formula & case & method & remark & net Ni GPC at 100 °C [atoms/nm²] & net Si GPC at 100 °C [atoms/nm²] & net Ni GPC at 400 °C [atoms/nm²] & net Si GPC at 400 °C [atoms/nm²] \\
\hline
thermal ALD of NiSi on Ni/Si-terminated NiSi(111) from NiCp2, then SiH4, then H2 & doses: 10 Pa for 2 s then 100 Pa for 10 s then 100 Pa for 10 s, with 5 s purges & a mean-field microkinetic model on RPBE//rev-vdW-DF2 (worse than guessing on published processes) & this model missed its lab check; the model has no sink for the precursor's carbon, so any that stays limits growth; no growth of NiSi; that may be false, as this functional puts deposition too far uphill & 0.00 & 0.00 & 0.00 & 0.00 \\